First-principles data

Bi$_{3}$InS$_{6}$ (#160) / r2SCAN+rVV10 and r2SCAN (remark: signs depend on the cell's orientation) / e15 coefficient: -0.54 C/m² / e22 coefficient: 1.57 C/m² / e31 coefficient: -0.17 C/m² / e33 coefficient: -0.09 C/m²
CuBSeS (#9) / r2SCAN (remark: signs depend on the cell's orientation) / e31 coefficient: 0.23 C/m² / e32 coefficient: -0.23 C/m² / e33 coefficient: 0.00 C/m² / e35 coefficient: 0.04 C/m²
BaB$_{2}$S$_{4}$ (#9) / r2SCAN (remark: signs depend on the cell's orientation) / e31 coefficient: 0.07 C/m² / e32 coefficient: -0.08 C/m² / e33 coefficient: 0.28 C/m² / e35 coefficient: 0.16 C/m²
InAs$_{3}$O$_{9}$ (#9) / r2SCAN (remark: signs depend on the cell's orientation) / e31 coefficient: -0.04 C/m² / e32 coefficient: 0.19 C/m² / e33 coefficient: -0.14 C/m² / e35 coefficient: -0.16 C/m²
CaAlO(BO$_{3}$) (#37) / r2SCAN (remark: signs depend on the cell's orientation) / e15 coefficient: 0.03 C/m² / e24 coefficient: 0.10 C/m² / e31 coefficient: 0.37 C/m² / e32 coefficient: 0.58 C/m² / e33 coefficient: -0.07 C/m²
ZnBeTe$_{2}$ (#160) / r2SCAN+rVV10 and r2SCAN (remark: signs depend on the cell's orientation) / e15 coefficient: 0.09 C/m² / e22 coefficient: 0.12 C/m² / e31 coefficient: 0.04 C/m² / e33 coefficient: -0.11 C/m²
Sr$_{3}$Ga$_{3}$NbSi$_{2}$O$_{14}$ (#150) / r2SCAN (remark: signs depend on the cell's orientation) / e11 coefficient: -0.40 C/m² / e14 coefficient: 0.04 C/m²
BiGaO2S (P4mm) / r2SCAN (remark: signs depend on the cell's orientation) / e15 coefficient: 1.54 C/m² / e31 coefficient: 0.60 C/m² / e33 coefficient: 1.18 C/m²
CsSbClF$_{3}$ (#121) / r2SCAN (remark: signs depend on the cell's orientation) / e14 coefficient: 0.42 C/m² / e36 coefficient: 0.01 C/m²
CeZrF7 (P21) / r2SCAN+U and HSE06 (remark: signs depend on the cell's orientation) / e34 coefficient: -0.01 C/m² / e36 coefficient: 0.07 C/m²
Cu2MgSiSe4 (Pmn21) / r2SCAN (remark: signs depend on the cell's orientation) / e15 coefficient: -0.05 C/m² / e24 coefficient: -0.06 C/m² / e31 coefficient: -0.12 C/m² / e32 coefficient: -0.11 C/m² / e33 coefficient: 0.23 C/m²
Ag$_{4}$HgGe$_{2}$S$_{7}$ (#9) / r2SCAN (remark: signs depend on the cell's orientation) / e31 coefficient: 0.23 C/m² / e32 coefficient: -0.49 C/m² / e33 coefficient: -0.15 C/m² / e35 coefficient: 0.51 C/m²
RbHSeO4 (P1) / r2SCAN (remark: signs depend on the cell's orientation) / e11 coefficient: 0.16 C/m² / e12 coefficient: 0.01 C/m² / e13 coefficient: 0.04 C/m² / e14 coefficient: -0.04 C/m² / e15 coefficient: 0.04 C/m² / e16 coefficient: 0.05 C/m²
Cd$_{3}$BeO$_{4}$ (#31) / r2SCAN (remark: signs depend on the cell's orientation) / e15 coefficient: 0.55 C/m² / e24 coefficient: 0.55 C/m² / e31 coefficient: 0.59 C/m² / e32 coefficient: 0.65 C/m² / e33 coefficient: -1.25 C/m²
RbOH (#36) / r2SCAN (remark: signs depend on the cell's orientation) / e15 coefficient: -0.10 C/m² / e24 coefficient: -0.04 C/m² / e31 coefficient: 0.05 C/m² / e32 coefficient: 0.21 C/m² / e33 coefficient: -0.11 C/m²
LiMoP$_{2}$O$_{7}$ (#4) / r2SCAN+U and HSE06 (remark: signs depend on the cell's orientation) / e34 coefficient: -0.11 C/m² / e36 coefficient: 0.00 C/m²
TaMnCoGa (#216) / r2SCAN (remark: signs depend on the cell's orientation) / e14 coefficient: -0.52 C/m²
AgPd(BF$_{4}$)F$_{2}$ (#1) / r2SCAN (remark: signs depend on the cell's orientation) / e31 coefficient: 0.19 C/m² / e32 coefficient: 0.14 C/m² / e33 coefficient: 0.03 C/m² / e34 coefficient: -0.17 C/m² / e35 coefficient: 0.04 C/m² / e36 coefficient: 0.00 C/m²
BaZnO$_{2}$ (#152) / r2SCAN (remark: signs depend on the cell's orientation) / e11 coefficient: 0.73 C/m² / e14 coefficient: 0.13 C/m²
Ag$_{3}$NbTe$_{4}$ (#215) / r2SCAN+rVV10 and r2SCAN (remark: signs depend on the cell's orientation) / e14 coefficient: -0.11 C/m²
Y$_{4}$O(NO$_{3}$)(OH)$_{9}$ (#4) / r2SCAN (remark: signs depend on the cell's orientation) / e34 coefficient: -0.05 C/m² / e36 coefficient: 0.01 C/m²
AgCdAlTe$_{3}$ (#8) / r2SCAN+rVV10 and r2SCAN (remark: signs depend on the cell's orientation) / e31 coefficient: -0.03 C/m² / e32 coefficient: 0.07 C/m² / e33 coefficient: -0.04 C/m² / e35 coefficient: -0.07 C/m²
Ba$_{3}$TiMo$_{2}$O$_{9}$ (#5) / r2SCAN+U and PBEsol+U (remark: signs depend on the cell's orientation) / e34 coefficient: -0.55 C/m² / e36 coefficient: 0.42 C/m²
Al$_{2}$CO (#115) / r2SCAN (remark: signs depend on the cell's orientation) / e15 coefficient: 0.18 C/m² / e31 coefficient: 0.60 C/m²
YWN$_{3}$ (#40) / r2SCAN (remark: signs depend on the cell's orientation) / e15 coefficient: -0.74 C/m² / e24 coefficient: 0.32 C/m² / e31 coefficient: -0.81 C/m² / e32 coefficient: 0.12 C/m² / e33 coefficient: -0.33 C/m²
RbLiMoO$_{4}$ (#9) / r2SCAN (remark: signs depend on the cell's orientation) / e11 coefficient: -0.32 C/m² / e12 coefficient: 0.14 C/m² / e13 coefficient: 0.05 C/m² / e15 coefficient: -0.06 C/m² / e24 coefficient: -0.20 C/m² / e26 coefficient: 0.10 C/m²
Sr$_{2}$MnGaO$_{5}$ (#46) / r2SCAN+U and HSE06 (remark: signs depend on the cell's orientation) / e15 coefficient: 0.43 C/m² / e24 coefficient: 0.05 C/m² / e31 coefficient: 0.38 C/m² / e32 coefficient: 0.03 C/m² / e33 coefficient: -0.59 C/m²
NaHSO4·H2O (Cc) / r2SCAN (remark: signs depend on the cell's orientation) / e31 coefficient: 0.13 C/m² / e32 coefficient: 0.14 C/m² / e33 coefficient: 0.19 C/m² / e35 coefficient: -0.17 C/m²
Ba4Sb2O (I4mm) / r2SCAN+rVV10 and r2SCAN (remark: signs depend on the cell's orientation) / e15 coefficient: 0.14 C/m² / e31 coefficient: -0.07 C/m² / e33 coefficient: 0.74 C/m²
P$_{2}$Se$_{2}$O$_{9}$ (#9) / r2SCAN (remark: signs depend on the cell's orientation) / e31 coefficient: 0.11 C/m² / e32 coefficient: -1.06 C/m² / e33 coefficient: 0.70 C/m² / e35 coefficient: -0.54 C/m²
In4P6N12S (Cm) / r2SCAN (remark: signs depend on the cell's orientation) / e31 coefficient: -0.27 C/m² / e32 coefficient: -0.48 C/m² / e33 coefficient: -0.06 C/m² / e35 coefficient: 0.39 C/m²
Mg2Cd2Te3Se (C2) / r2SCAN+rVV10 and r2SCAN (remark: signs depend on the cell's orientation) / e34 coefficient: 0.13 C/m² / e36 coefficient: 0.09 C/m²